At the r2SCAN level, a Zn atom (bonded to 5 O; 3.29 Å from the defect) at an O vacancy holding one H (charge -1; as H on metal; the missing O was bonded to 2 Ga and 1 Zn; nearest metals Zn at 1.4 Å, Ga at 1.4 Å, Ga at 2.0 Å, Zn at 3.4 Å and Zn at 3.7 Å) in a-InGaZnO4 (cooling rate 3 K/ps) (remark: not checked against measurements; a learned potential made the glass; it may ionize in a larger cell; metals trap two of the electrons, and in HSE06 such forms are almost never as stable as charge +1; without the cell's charged background, about 0.2 eV higher per unit of positive charge; with the core hole its sign may differ) shows a ΔEB(Zn 1s, initial state) with respect to the pristine-film Zn average of -0.01 eV and an initial-state Zn 1s core-level shift (CLS) from the same atom's binding energy in the pristine structure of -0.05 eV.